DFT results

At the RPBE//r²SCAN+rVV10 level, the removal of one surface atom as GeBr2(g) on H-terminated Ge(100)-(2×1), one H per dimer atom, after substituting Br for 3.1 H per nm² (1.28 nm² surface cell) (remark: not checked against measurements; an upper bound) shows an E_rem, lowest value among the sites found, any ligands sourced from the surface of 2.49 eV.